First-principles data

At the HSE06 on r2SCAN geometries level, an O atom (bonded to 2 Ga and 1 Zn at 1.89 to 1.97 Å) in amorphous InGaZnO4 of low density (5.53 g/cm³) (defect-free, quenched sample 7) (remark: such values missed their lab check; a learned potential made the glass) shows a ¹⁷O quadrupolar coupling constant C_Q of 5.25 MHz.